Crystal & Space group & Case & Method & Remark & Result & measured \\
\hline
orthorhombic O6 Pb1 Sr1 Ti2 & Pmm2, No. 25 & - & DFT-r2SCAN & - & min. optical phonon freq. at Γ (imag. as negative) 68.41 cm-1; directionally averaged lattice thermal conductivity κ$_{L}$ at 300 K 3.702 W m-1 K-1; average κ$_{L}$ at 300 K (isotopically pure) 3.709 W m-1 K-1 & - \\
TiPtAuCu & I-4m2 & - & EAM (force field) & - & min. optical phonon freq. at Γ (imag. as negative) 96.46 cm-1 & - \\
HfZrMoPd & P4mm & - & SevenNet-0 (machine-learned potential) & doubtful: it relaxed to a cell whose proportions differ from the given one's by over 8% & min. optical phonon freq. at Γ (imag. as negative) 75.11 cm-1 & - \\
rhombohedral Al1 Ga3 P2 Sb2 & R3m, No. 160 & - & DFT-r2SCAN & - & min. optical phonon freq. at Γ (imag. as negative) 43.16 cm-1 & - \\
Al2Te5 & Cmc21 & -1% biaxial strain in the (001) plane & PET-OMAD-S+D3(BJ) (machine-learned potential) & - & min. optical phonon freq. at Γ (imag. as negative) 26.73 cm-1 & - \\
ZrNi2Si2 & I4/mmm & -1.5% biaxial strain in the (110) plane & GAM & - & min. optical phonon freq. at Γ (imag. as negative) 228.1 cm-1 & - \\
tetragonal Au1 Ba1 Mg2 Pt1 & I4mm, No. 107 & - & DFT-PBEsol & - & min. optical phonon freq. at Γ (imag. as negative) 73.31 cm-1; phonon-limited in-plane resistivity ρ$_{ab}$ at 300 K 14.86 μΩ cm; c-axis electron-phonon resistivity at 300 K 9.771 μΩ cm; electron-phonon interaction constant lambda 0.249; electron MFP at 300 K 13.47 nm & - \\
hexagonal Al1 Cu1 Se2 & P6$_{3}$/mmc, No. 194 & - & DFT-r2SCAN & - & min. optical phonon freq. at Γ (imag. as negative) 12.66 cm-1; relative permittivity ε$_{r}$ (electronic contribution, averaged over directions) 6.871; zero-frequency electronic refractive index (directional average) 2.621 & Al1 Cu1 Se2 (I-42d): electronic permittivity 6.3 (298 K, from refractive index squared); Al1 Cu1 Se2 (chalcopyrite, I-42d): refractive index 2.6 \\
hexagonal Cu3 Sn1 & P6$_{3}$/mmc, No. 194 & sheared by +2.25% between the [1-100] and [11-20] axes & DFT-r2SCAN & - & min. optical phonon freq. at Γ (imag. as negative) 85.48 cm-1 & - \\
monoclinic Bi1 La1 Na2 S3 Te1 & Pm, No. 6 & - & DFT-PBEsol & - & min. optical phonon freq. at Γ (imag. as negative) 48.67 cm-1; relative permittivity ε$_{r}$ (electronic contribution, averaged over directions) 7.632; zero-frequency electronic refractive index (directional average) 2.763 & - \\
Ca3PBr3 & Pm-3m & -1.5% uniaxial strain along [001], other dimensions held & DFT (LDA) & - & min. optical phonon freq. at Γ (imag. as negative) 31.85 cm-1 & - \\
orthorhombic Al1 Hf2 N1 & Immm, No. 71 & - & DFT-HSE06 & - & min. optical phonon freq. at Γ (imag. as negative) 119.3 cm-1 & - \\
trigonal As2 Cu2 Hf1 & P-3m1, No. 164 & - & HSE12s & - & min. optical phonon freq. at Γ (imag. as negative) 92.53 cm-1 & - \\
tetragonal In2 La5 N2 Y1 & I4/mmm, No. 139 & - & HISS & - & min. optical phonon freq. at Γ (imag. as negative) 44.27 cm-1 & - \\
Hg4SSe2Te & P2/m & - & DFT-PBEsol & - & min. optical phonon freq. at Γ (imag. as negative) -69.58 cm-1 & - \\
MnZn2CoSe4 & P-42m & - & MACE-MPA-0 (machine-learned potential) & doubtful: it relaxed to a cell whose proportions differ from the given one's by over 8% & min. optical phonon freq. at Γ (imag. as negative) 55.69 cm-1 & - \\